First-principles data

reaction RuS₂(g) + e⁻ → RuS(g) + S⁻(g)
functional: CCSD(T)//ωB97X-D3(BJ)
remark: not checked against measurements; some of this molecule's thresholds have a large triples correction; a ground state's spin is unsure
thermochemical onset at 0 K: 1.82 eV

seventh transition state in the aqueous cleavage of the Si-N bond of Si(NH2)2F-NHSiH3 (a cluster model of silicon nitride) by water (helped by H3PO4), 3 further explicit waters, etchant at 1 mol/L, associative path; at this point: 2 H transfers
functional: ωB97M-V/SMD//B3LYP-D4
Si-N Wiberg bond order (bond to the leaving group): 0.59
IAO partial charge of the central Si: 1.79 e
IAO partial charge of the leaving nitrogen atom: -1.09 e

dysprosium sesquioxide (Ia3̄, #206), F interstitial (Fᵢ)
functional: DD-RSH-CAM
distance between F and its nearest neighbor O in the +1 charge state: 1.42 Å
distance between F and its nearest neighbor Dy in the 0 charge state: 2.33 Å
distance between F and its nearest neighbor Dy in the -1 charge state: 2.33 Å

Cu at the Σ5 (210)[001] symmetric tilt grain boundary in fcc Rh, substituting for Rh, 6.19 solute atoms per nm²
functional: PBEsol + Landauer transport
remark: the same calculation in r2SCAN missed its lab check on pure metals' clean boundaries; may not be converged
solute contribution to the specific grain boundary resistance: 0.255 fΩ m²
specific resistance: 0.572 fΩ m²
average probability of electron reflection: 57.3 %
ballistic Landauer conductance per unit area: 1.001 ×10¹⁵ S/m²

bare GaAs(110), Cl atom (in Cl3Hf; bonded to Hf; one of 3 alike) of the adsorbed product of the step HfCl4 → HfCl3* + Cl*, coverage 0.74 per nm²
functional: r2SCAN+rVV10
remark: the product may have lower forms
Cl-Hf bond distance: 2.32 Å
height z (z = 0 at the top heavy atom of the adsorbate-free surface): 1.8 Å

Ir(acac)3 → Ir(acac)2 + acac (reactant and products adsorbed on Ir(211)), acac: acetylacetonate
functional: optB88-vdW//rev-vdW-DF2
remark: the same calculation in rev-vdW-DF2 missed its lab check; DFT didn't follow the whole path
activation energy (Ea) relative to the adsorbed reactant state: 1.21 eV
transition-state energy referenced to the vapor-phase reactant: -2.12 eV

α-cristobalite SiO2(101) with 4.9 single silanols per nm², band of the bend of OH bonded to In and Si (one mode per cell) at the reacting site after the step O-H* + InMe3 → O-InMe2* + CH4, 1.6 nm² cell
functional: r2SCAN+rVV10
remark: not checked against measurements; the product may have lower forms
infrared intensity per cell for polarization perpendicular to the surface: 72 km/mol

vacancy-compensated 12.5 cation% Al-doped HfO₂ in the polar Pca21 structure (3.12% of O sites vacant, layer-by-layer dopant filling of adjoining cation planes stacked along a), stress-free, Hf28Al4O62 cell
functional: r2SCAN+rVV10
average Born effective charge of Al: 3.24 e
average Born effective charge of Hf: 5.10 e
average Born effective charge of O: -2.51 e

amorphous Si₃N₄ slab bearing 4.3 NH₂ and 4.3 NH per square nanometer of surface, etch step (*N)SiF3 + H2O(g) → *NH + SiF3(OH)(g) (H2O breaking the last Si-N back bond; once the site has reacted with 2 HF; the site also has a dative bond to *NH2), at the Si that starts bonded to F at 1.61, F at 1.61, F at 1.63, N at 1.73 and N at 2.15 Å, whose 1.73 Å bond breaks, 1.16 nm² cell
functional: RPBE//r2SCAN+rVV10
remark: r2SCAN+rVV10 missed its lab check on barriers; its edge-sharing tetrahedra may be unusually reactive; one patch of a glass that a learned potential made; one site of one small amorphous model; the surface is metastable, as it has a lower form
forward barrier from the adsorbed state: 1.39 eV
barrier height relative to the separated reactants: 1.32 eV
transition-state energy relative to the adsorbed products: 2.16 eV

In-Zn-O in the amorphous phase (In:Zn at. ratio 5:1), In atom (neighbours O at 2.09, 2.11, 2.12, 2.15 and 2.17 Å; nearest metal In at 3.13 Å; 4.98 Å from the defect) at an O vacancy (charge +1; the missing O was bonded to 1 In and 2 Zn; nearest metals Zn at 1.8 Å, In at 2.0 Å, Zn at 2.3 Å, In at 3.1 Å and In at 3.6 Å)
functional: r²SCAN
remark: a learned potential made the glass; it may ionize in a larger cell; this form is never the stable one in HSE06
spin-up minus spin-down s-electron count in the atomic PAW sphere: 0.003 electrons
np↑ − np↓ within the atomic PAW sphere: 0.002 electrons
d-orbital spin population in the atom's PAW sphere: 0.001 electrons

wurtzite gallium mononitride, vacancy–As complex (V(N)–As(N)), in its lowest form at each charge
functional: DD-r2SCAN
remark: not checked against measurements
relaxation volume in charge state 0: 14.4 Å³
formation energy sensitivity to equibiaxial tensile strain in the (001) plane for the defect with charge 0, ∂E_form/∂ε: -249 meV/%
lowest slope of formation energy vs. tensile strain among defect orientations, uniaxial stress along [100], charge 0: -112 meV/%
maximum ∂E_form/∂ε over orientations, uniaxial tension along [100] with lateral relaxation, charge state 0: -27 meV/%

clean p(2×2)-reconstructed Si(100) surface with asymmetric (buckled) dimers after uptake of 1.7 Br atoms/nm², removal of one surface atom as SiBr2(g), 1.18 nm² cell
functional: r2SCAN+rVV10
remark: not checked against measurements; an upper bound
E_rem, lowest value among the sites found, any ligands sourced from the surface: 5.51 eV

BaCd₂ (Imma, #74), r2SCAN structure, axes a < b < c
functional: r2SCAN+SOC
resistivity–mean free path product for transport along a, constant-λ approximation: 27.1 ×10⁻¹⁶ Ω m²
ρ₀λ product along b (constant mean free path approximation): 34.1 ×10⁻¹⁶ Ω m²
ρ₀λ product along c (constant mean free path approximation): 34.1 ×10⁻¹⁶ Ω m²
ρλ product (constant mean free path, from the direction-averaged conductivity): 31.4 ×10⁻¹⁶ Ω m²

the aqueous conversion of [Sb(OH)2(H2O)2]⁺ (seesaw, singlet) to [Sb(OH)2(H2O)]⁺ (trigonal pyramidal, singlet), balanced by liquid water
functional: LC-ωPBE-D3(BJ)/SMD//B3LYP-D4 with no outer waters
remark: not checked against measurements
standard-state Gibbs free energy change (25 °C): 9.8 kJ mol⁻¹

O at the Σ13 (431)[1̄11] STGB in bcc Mo, one solute atom per 1.01 nm²
functional: r²SCAN
remark: only its sign was checked against measurements
effect of solute on work of separation, per solute atom, Rice-Wang (positive = cohesion-enhancing, negative = embrittling), ground-state solute site on either fracture surface: -1.93 eV
change in ideal work of separation per area, solute in its most stable free-surface site on either side: -0.31 J/m^2

a-InGaZnO (In:Ga:Zn = 2:1:1), Ga atom (bonded to 4 O; 3.77 Å from the defect) at an O vacancy holding one H (charge -1; as H on metal; the missing O was bonded to 3 In and 1 Zn; nearest metals Ga at 1.6 Å, In at 1.7 Å, In at 2.4 Å, Zn at 3.0 Å and In at 3.6 Å)
functional: LAK on r2SCAN geometries
remark: such values missed their lab check; a learned potential made the glass; metals trap two of the electrons, and in HSE06 such forms are almost never as stable as charge +1
⁷¹Ga quadrupole coupling constant (C_Q): 19.2 MHz

an isolated pair of neutral B and Mo atoms, lowest electronic state found, classical scattering by the repulsive part of the potential, Mo striking B at rest, by laboratory energy
functional: scalar-relativistic r2SCAN
remark: not checked against measurements
nuclear stopping cross section at 988 eV: 421 eV Å²
nuclear stopping cross section at 2963 eV: 723 eV Å²
nuclear stopping cross section at 9876 eV: 1090 eV Å²
nuclear stopping cross section at 29628 eV: 1400 eV Å²

monoclinic hafnium(IV) oxide (P2₁/c, #14), vacancy–Ti complex (V(O)–Ti(Hf)), charge +1, spin 1/2, on the O site with 3 Hf at a mean 2.08 Å, about C1 symmetry, nucleus: Hf with 7 O at 2.04 to 2.24 Å, 3.43 Å from the atom with the most spin
functional: DD-PBE0 on HSE06 geometries
remark: hardly checked against measurements for such a metal; the isotropic part lacks core polarization
A_iso(¹⁷⁷Hf): 6.00 MHz
axial part (A∥ − A_iso)/2 of the ¹⁷⁷Hf hyperfine tensor: 0.25 MHz

gas-phase dissociative electron attachment e⁻ + Ta(NEt)Cl3 → Ta(NEt)Cl2 + Cl⁻
functional: r2SCAN-D4//ωB97X-D3(BJ)
remark: not checked against measurements
thermochemical onset at 0 K: 1.38 eV

low-k organosilicate glass (SiCOH) with a 2:3 CH3:Si ratio (Si₂₇C₁₈O₄₅H₅₄ supercell), reaction Si-O + H2 → Si-H + H-O of one molecule with one Si-O bond, at one 1.63 Å bond picked for a low transition state, with the attacked Si bonded to 3 O and 1 C, and the leaving O to 2 Si at an angle of 134° to the bond
functional: PBE0-D3(BJ) on r2SCAN+rVV10 geometries
remark: barely checked against measurements; the glass is a bond-switching model; probably about 0.2 eV too low, to judge by coupled cluster on molecules
energy of the transition state with respect to the separated reactants (free molecule and glass): 2.36 eV
ETS − E(lowest state of the molecule beside the bond): 2.33 eV

added Ga atom in a-Si₄O₅N₂, charge +2, Fermi level at mid-gap, mean over cells' lowest sites
functional: r²SCAN
remark: not checked against measurements; a learned potential made the glass; charge or spin leaves the guest in some cells
incorporation energy with respect to bulk Ga: 2.99 eV
solution energy relative to an isolated Ga atom: 0.16 eV

ruthenium adatom on palladium (100)
functional: transition-state theory on PBEsol
remark: the same calculation in r2SCAN+rVV10 missed its lab check on barriers
hopping rate per path in the easiest direction at 25 °C: 1.1e-08 s⁻¹
hopping rate per path in the easiest direction at 100 °C: 0.00014 s⁻¹
hopping rate per path in the easiest direction at 250 °C: 6.9 s⁻¹
hopping rate per path in the easiest direction at 400 °C: 2700 s⁻¹

Y-substituted wurtzite AlN (33.3% cation-site substitution), (0001) film at -3% biaxial strain, one quasi-random Al32Y16N48 cell
functional: r2SCAN+rVV10
mass density ρ: 4.207 g/cm^3
effective polar phonon frequency perpendicular to the c axis: 545 1/cm
effective polar phonon frequency for E ∥ c: 492 1/cm

perovskite compound LaYO₃, stress-free, space group Pnma, pseudocubic axes a ≤ b ≤ c, single domain at 0 K and fixed strain
functional: r2SCAN+rVV10 with PBEsol's Born charges and ε∞
lowest eigenvalue of ε(0): 28.5
middle eigenvalue of the static dielectric tensor: 31.9
largest principal zero-frequency dielectric constant: 55.0

bare Ru(0001), surface Ru atom (bonded to 9 Ru, and to Cl of the adsorbate; level with the adsorbate-free surface's top heavy atom; one of 3 alike) beside reacted HCl (split into Cl (on Ru) and H (on Ru)), coverage 0.99 per nm²
functional: r2SCAN on r2SCAN+rVV10 geometries
remark: other products may be lower
net Bader charge of the ruthenium atom in the ground state: 0.09 e
Bader charge on Ru in the core-hole state, including the charge of the hole: -0.20 e

RuO₄ adsorbed on hydroxylated m-ZrO₂(1̄11), 4.5 bridging OH nm⁻², coverage 0.75 per nm², intact
functional: r2SCAN+rVV10
remark: a bond of the surface opens
substrate deformation energy E_def,sub: 1.22 eV
ΔE_def of the adsorbate: 2.06 eV
interaction term of the adsorption energy, with adsorbate and surface in their deformed geometries: -4.72 eV
E_ads,nl (nonlocal dispersion part of the adsorption energy): -0.41 eV
change in zero-point vibrational energy on adsorption: 0.05 eV
top harmonic vibrational wavenumber of the adsorbate: 941 1/cm

CHNH on the Ni/Si-terminated NiSi(010) surface (b < a < c setting)
functional: rev-vdW-DF2
nearest-neighbour C_ads–Si_surf distance: 1.87 Å
nearest-neighbour C_ads–Ni_surf distance: 2.20 Å
nearest-neighbour N_ads–Si_surf distance: 1.77 Å
adsorbate C–H bond length: 1.10 Å
adsorbate C–N bond length: 1.38 Å
adsorbate N–H bond length: 1.02 Å

pyrrole adsorbed on bare α-Al2O3(0001), coverage 0.73 per nm², intact
functional: HSE06-D3//r2SCAN+rVV10
binding energy to the surface (negative if bound): -1.50 eV

columbium carbide (Fm3̄m, #225), slip by 1/2[11̄0] on the (111) plane
functional: PBEsol on r2SCAN geometries
remark: not checked against measurements
unstable SFE with both in-plane and out-of-plane relaxation: 1671 mJ/m²

In-Ga-O in the amorphous phase (In:Ga at. ratio 2:1), O atom (bonded to 3 In and 1 Ga; 3.51 Å from the defect) at an O vacancy holding one H (charge +1; as H on metal; the missing O was bonded to 1 In and 2 Ga; nearest metals Ga at 2.1 Å, Ga at 2.5 Å, In at 3.1 Å, Ga at 3.2 Å and Ga at 3.6 Å)
functional: r²SCAN
remark: such values missed their lab check; a learned potential made the glass
¹⁷O NMR quadrupolar coupling parameter C_Q: 3.27 MHz
asymmetry parameter η of the electric field gradient tensor: 0.60

gamma-TiCu (P4/nmm, #129), (100) top surface, current along [010], single crystal with fully diffuse surfaces
functional: r2SCAN + a Boltzmann size-effect model
remark: not checked against measurements; its bulk resistivity comes from a calculation that missed its lab check
ρ_film (5 nm, 295 K): 26.7 μΩ·cm
ρ_film (10 nm, 295 K): 21.4 μΩ·cm
ρ_film (20 nm, 295 K): 18.6 μΩ·cm

TiCpCl3 adsorbed on Si-terminated C54-TiSi2(111) precovered with 8.8 Cl per nm², 1.36 nm² cell
functional: r2SCAN+rVV10//rev-vdW-DF2
remark: the same calculation in rev-vdW-DF2 missed its lab check on clean surfaces; the surface itself rearranges; the layer rearranges into a lower form than its reference; the search may have missed a lower arrangement of the layer; may include a further rebuilding of the surface
ΔE_ads (negative for stable adsorption): -0.64 eV
ΔΔE_ads vs. clean surface (positive = weaker binding): -0.05 eV